DFT results

compound; space group; system; theory; median MFP of heat-carrying phonons [nm]; κ-weighted median phonon speed [km s⁻¹]; median phonon lifetime (heat-carrying modes) [ps]
Cu₂Ga₂TeSe₃; C2; at 300 K; DFT-r2SCAN; 170; 2.4; 66
Pt2Se3S; P-3m1; at 300 K; r2SCAN+rVV10; 120; 2.4; 40
1T-hafnium ditelluride; P3̄m1; at 300 K; r2SCAN+rVV10; 51; 1.6; 25
LiCrSnS4; Imma; at 600 K; DFT-r2SCAN; 49; 2.8; 16
Zn₂Sn₂AsP₃; C2; at 300 K; DFT-r2SCAN; 510; 2.8; 170
K2NiF4; I4/mmm; at 300 K; r2SCAN+U; 12; 2.6; 3.6
Ba₈Te₄Se₃S; R3̄m; at 600 K; r2SCAN+rVV10; 16; 1.6; 9.5
rhombohedral gadolinium chromium borate; -; at 600 K; r2SCAN+U; 7.2; 2.9; 2.6
Eu4OBr6; P63mc; at 300 K; r2SCAN+rVV10; 15; 1.4; 8.9
Mn2Al3; P4132; at 300 K; DFT-r2SCAN; 24; 3.4; 5.8
KMgMnCl₆; C2/c; at 300 K; r2SCAN+U+rVV10; 4.5; 1.9; 2.5
AgPS₂; R3̄; at 300 K; DFT-r2SCAN; 49; 1.8; 20
Ba₄Ir₃NbO₁₂; R3̄m; at 300 K; DFT-r2SCAN; 21; 2.3; 9.3
LaNiO₂(O₂); P1̄; at 600 K; r2SCAN+U; 8.1; 2.7; 2.9
LuY₃O₆; C2; at 300 K; DFT-r2SCAN; 140; 3.1; 38
Cr₄SiSe₈; F4̄3m; at 600 K; DFT-r2SCAN; 66; 2.3; 26